{"formula": "decomposition of H2O* to OH* + H* over Rh(211) in the presence of coadsorbed cyclopentadienyl (Cp) at 1.7 nm⁻²", "case": "1.78 nm² cell", "xc": "r2SCAN+rVV10//rev-vdW-DF2", "remark": "the same calculation in rev-vdW-DF2 missed its lab check on clean surfaces' barriers; the search may have missed a lower arrangement of the layer; any barrier to entering the layer is left out; the slab's lower magnetic state isn't used", "transition-state energy relative to the gas-phase reactant [eV]": -0.02}